formula & space group & case & measured & functional & formation energy E$_f$ [eV] \\
\hline
double perovskite Ca$_2$CrSbO$_6$ & - & neutral V$_{\mathrm{Ca}}$, Ca-rich & - & r²SCAN+U & 8.63 \\
Ti3Cu4 & I4/mmm & neutral Ti vacancy, site 2a at 0 0 0, Ti-rich & - & DFT-r2SCAN & 2.50 \\
Pd$_5$ZnSe & P4/mmm, No. 123 & neutral V$_{\mathrm{Se}}$, Se-rich & - & DFT-r2SCAN & 2.69 \\
LaY$_3$S$_6$ & P2$_1$/m, No. 11 & neutral V$_{\mathrm{Y}}$, site 2e at 0.44 0.25 0.33, Y-rich & - & DFT-r2SCAN & 8.78 \\
Sr$_4$Fe$_4$O$_{11}$ & Cmmm, No. 65 & neutral V$_{\mathrm{Fe}}$, site 4h at 0.25 0 0.5, Fe-rich & - & r²SCAN+U & 6.21 \\
ScFeSi & Pnma, No. 62 & neutral V$_{\mathrm{Sc}}$, Sc-rich & - & DFT-r2SCAN & 3.71 \\
Ag3TaO4 & C2/c & neutral O vacancy, site 8f at 0.14 0.27 0.73, O-rich & - & DFT-r2SCAN & 3.16 \\
LaIrO$_5$ & P$\bar{1}$, No. 2 & neutral V$_{\mathrm{La}}$, La-rich & - & DFT-r2SCAN & 10.85 \\
alpha-elemental magnesium & - & neutral V$_{\mathrm{Mg}}$, Mg-rich & Mg (hcp, P63/mmc): vacancy formation energy = 0.89 eV (one of two values listed) & DFT-r2SCAN & 0.96 \\
MgNiAl$_4$ & Pmma, No. 51 & neutral V$_{\mathrm{Ni}}$, Ni-rich & - & DFT-r2SCAN & 2.12 \\
La$_4$FeSb$_2$S$_{10}$ & Pbcm, No. 57 & neutral V$_{\mathrm{S}}$, site 8e at 0.21 0.59 0.6, S-rich & - & DFT-r2SCAN & 1.90 \\
Sr3Sc(BO3)3 & R-3 & neutral O vacancy, site 18f at 0.03 0.88 0.14, O-rich & - & DFT-r2SCAN & 6.62 \\